Within LC-ωPBE, Si dangling bond back-bonded to two Si and one O near the HfSiO₄/Si(001) interface (0.7 Å into the Si from interface 1, the upper (001) face of Si against HfSiO4, total charge 0, reaction: among the atoms of Si• + HCl, a step that breaks O-Hf and O-H and forms Si-H and Si-Cl) (remark: one path at one site in one model; a more direct path may be much lower; not checked against measurements) is found to have an energy of the transition state relative to the neutral dangling bond alone and HCl in the gas of 1.57 eV.